DFT results

FrAgS (100) (space group Cmcm, orthorhombic), 10.7 Å thick layer | GGA-PBEsol | E_vac − E_VBM 4.17 eV